monoclinic PtGe4STe4 (No. 8) was studied in rVV10, where its formation enthalpy equals -0.12 eV/atom. Within PET-OMAD-S (machine-learned potential), tetragonal CdCsIBr2 (No. 123) is found to have a lowest zone-centre optic mode frequency (negative when imaginary) of 13.97 cm^-1. orthorhombic PbSnGe2 (No. 25) was studied in DFT (PBEsol) (remark: doubtful: the k-mesh, or the interpolation on it, may be too coarse), where its DOS within ~0.2 eV of EF equals 0.468 states/eV per atom. monoclinic barium sulfite (No. 11) was studied in HSE06@PBE, where its calculated VBM–CBM gap equals 5.81 eV. Within DFT (LDA), C15b Ni5Zr ((111) in-plane biaxial strain of +1.2%) is found to have a DOS within ~0.2 eV of EF of 1.212 states/eV per atom, a spin polarization P close to the Fermi level of -28.22 % and a largest local magnetic moment (spin contribution) of 0.293 μB. rhombohedral Lu2SbBi (No. 166) was studied in PET-OMat-S (machine-learned potential), where its lowest zone-centre optic mode frequency (negative when imaginary) equals 75.77 cm^-1. Within DFT (r2SCAN), orthorhombic Sn8ZnNi (No. 21) (ε_biax = +1.5% in the (100) plane, all other strains zero) is found to have a calculated VBM–CBM gap of 0.00 eV. tetragonal SrC2 (I4/mmm) (+3% uniaxial strain along [001], other dimensions held) was studied in HSE06@PBE, where its calculated min. direct gap equals 3.732 eV. tetragonal Sn2CaSrO6 (No. 123) was studied in DFT (PBE) (remark: doubtful: it includes the strain energy of another functional's geometry), where its formation enthalpy equals -2.11 eV/atom. C54 titanium disilicide ((010) in-plane biaxial strain of -2.4%) was studied in DFT (PBE), where its DOS at the Fermi level equals 0.370 states/eV per atom, its strain-induced change in total energy equals 24.33 meV atom⁻¹ and its average in-plane stress (tensile positive) equals -11.90 GPa. Within DFT (PBE), ThCr2Si2-type Ru2BaAs2 is found to have a DOS within ~0.2 eV of EF of 0.364 states/eV per atom, an isotropically averaged Drude plasma energy of 2.865 eV, an intraband plasma frequency ωp (E ∥ ab) of 3.094 eV, a Drude plasma energy ħω_p along the c axis of 2.342 eV, a directionally averaged resistivity–mean free path product of 27.40 10⁻¹⁶ Ω m² and a bulk resistivity × MFP, basal plane of 24.66 10⁻¹⁶ Ω m². Within HSE06@PBE, monoclinic GaAlIn2N4 (No. 8) ((100) in-plane biaxial strain of -0.5%) is found to have a calculated min. direct gap of 1.935 eV.